Within DD-RSH-CAM, Sb on Sn's site in Sr2SnS4 in Ama2 is found to have a transition level (+1/-1) above E_v of 2.79 eV and a transition level (+1/-1) below E_c of 1.52 eV.

Within HSE06 hybrid DFT, a F–N defect pair (F_i–N_O) in monoclinic HfO2 (remark: N_O–F_i(+4) can rearrange into a lower defect; the host may rearrange around N_O–F_i(+4); N_O–F_i can rearrange into a lower defect; the host may rearrange around N_O(+6); N_O(+6) may not be converged; F_i(+1) can rearrange into a lower defect; F_i can rearrange into a lower defect) is found to have a binding energy (positive if bound) for Fermi level at the host's own trapped hole's level of 1.10 eV.

Within r2SCAN with HSE06 band edges, interstitial S in Al5As3S3 in Pmm2 (in the growth that favours it most) (remark: further charges may be stable) is found to have a formation energy (charge 0, Fermi level at VBM) of 2.49 eV, a formation energy (charge -1, Fermi level at VBM) of 5.02 eV and a formation energy (charge -2, Fermi level at VBM) of 6.26 eV.

Within r2SCAN meta-GGA, Mn at infinite dilution in permingeatite (Cu3SbSe4) (remark: it replaces Sb) is found to have a solution enthalpy at the solid solubility limit of 0.13 eV, a ΔV on adding the solute of -14.1 Å³ per solute atom and a μ_solute of 4.0 μB.

Within r2SCAN meta-GGA, a (110) slab of AlNd2Ge6 in C2/m, no. 12 (terminated by 2 Ge over 2 Ge) is found to have a work function of 4.5 eV.

A vacant H site (Va_H) in Pr2(HPO3)3·H2O in P21/c, no. 14 (Wyckoff position 4e at (0.14, 0.75, 0.33), chemical potentials fixed by the host's decomposition products) was studied in r2SCAN with HSE06 band edges, where its formation energy (E_F = E_g/2) equals 1.75 eV.

Zn on Te's site in Zn3BeTe4 in I-42m was studied in DD-RSH-CAM, where its double donor level (+2/+1) above E_v equals 0.95 eV, its double donor level (+2/+1) below E_c equals 2.20 eV, its donor level (+1/0) above E_v equals 1.25 eV, its donor level (+1/0) below E_c equals 1.90 eV, its acceptor level (0/-1) above E_v equals 1.81 eV and its acceptor level (0/-1) below E_c equals 1.34 eV.

A (001) slab of CuSc3S in Cmcm, no. 63 (terminated by a half-occupied layer of Sc over S and, on the other side, terminated by a half-occupied layer of Sc over ScCu) was studied in r2SCAN meta-GGA, where its average surface energy of the two slab faces equals 1.41 J/m2 and its mean tensile surface stress averaged over in-plane directions equals 0.6 N/m.